Computed values

We ran DFT (PBEsol) on AuPbSn (F-43m) and found that its cell volume per atom is 26 Å3/atom.
We ran r2SCAN meta-GGA on TiZn7 (Fm-3m, cubic) and found that its ΔEf is -0.1 eV atom⁻¹.
When NaMnBi (P4/nmm, tetragonal) is calculated with r2SCAN+rVV10, the density is 6.18 g/cm^3, the energy above the lowest-energy combination of other phases is -79 meV atom⁻¹ and the cohesive energy per atom is 2.72 eV atom⁻¹.
We ran r2SCAN+rVV10 on NbS2Cl2 (Cmce) and found that its net magnetic moment μ is 0.0 Bohr magnetons per atom.